Computed values

lithium cobalt oxide (Li2CoO2) (No. 137) | r2SCAN+U | volume 9.7 Å³ per atom